Simulation summary

Crystal, Symmetry, System, Theory, Remark, Result
wurtzite-type Al0.86B0.14N(0001) capacitor with Si-terminated CoSi2(111) electrodes at zero bias, -, "8 cation planes thick, ordered alloy with zigzag chains of the rarer cation, fluorite-type CoSi2 strained to fit the film, abrupt single-domain model", HSE06 band edges on the r2SCAN+rVV10 line-up, this method missed its lab check; the electrode is strained by up to 7.1%; an electrode reconstructed, Schottky barrier for electrons Φ_Bn (P away from the contact) 2.86 eV; electron barrier height for polarization directed toward the interface 3.14 eV; hole Schottky barrier height with polarization pointing away from the interface 3.07 eV; p-type SBH (polarization into the interface) 2.79 eV
glassy WO3, -, "reaction W-O + HBr → W-Br + H-O of one molecule with one W-O bond, at one 1.76 Å bond picked for a low product, with the attacked W bonded to 5 O, and the leaving O to 2 W at an angle of 126° to the bond", r2SCAN+rVV10, "a learned potential made the glass; its cells are open ones, with large voids; the molecule splits at another bond first", theoretical product-state energy gap of the cell at the Gamma point 2.02 eV
"fluorinated monoclinic HfO2(001), with 7.6 bridging F per nm²", -, "C atom (bonded to H and 2 C) of intact adsorbed acetylacetone (enol), coverage 0.95 per nm²", HSE06 ΔSCF on r2SCAN+rVV10 geometries, "not checked against measurements; one of several forms of this termination; the surface is metastable, as it has a lower form", C 1s core-level shift with respect to the C bound to H and 2 C atoms in gaseous Hacac 0.66 eV
B in-diffusion at the ferromagnetic Ni(100) surface, -, "1.8 B atoms/nm², from its most stable site on the surface to that up to 2.15 Å deep", r2SCAN+rVV10 + harmonic transition-state theory on rescaled rev-vdW-DF2 geometries and vibrations, not checked against measurements, rate constant at 200 °C expressed as log₁₀(k/s⁻¹) 2.3; rate constant at 300 °C expressed as log₁₀(k/s⁻¹) 4.2; rate constant at 400 °C expressed as log₁₀(k/s⁻¹) 5.5
gaseous GaH2, -, name: gallium dihydride, binary-encounter-Bethe (BEB) theory on G0W0 levels//ωB97X-D3(BJ), not checked against measurements, electron energy at the peak of the ionisation cross section 62 eV
*SiHF2 → *SiF2 + *H on the Si/Ti-terminated Ti5Si3(0001) facet, -, -, r2SCAN+rVV10//rev-vdW-DF2, "the same calculation in rev-vdW-DF2 missed its lab check; run without spin, with rev-vdW-DF2's change with spin added; the program warned about an electronic state", "E_TS − E_IS, with the adsorbed reactant as initial state 0.47 eV"
ordered Mg0.125Zn0.875Se, "F-43m, cubic", "point defect Ni_Mg, an ordered alloy", HSE06, -, Ni–Se nearest-neighbour bond length for charge 0 2.42 angstrom; magnitude of the Ni displacement from its lattice site for defect charge 0 0.10 angstrom; Ni–Se nearest-neighbour bond length for charge -1 2.40 angstrom; magnitude of the Ni displacement from its lattice site for defect charge -1 0.07 angstrom
Sn substituting for Ti at the (113) twin boundary in C54 TiSi2, -, "1.4 solute atoms per nm², with a the shortest axis and c the longest", PBEsol, not checked against measurements, E_seg at the most stable site vs. the same site type in bulk TiSi2 (negative if bound) -1.93 eV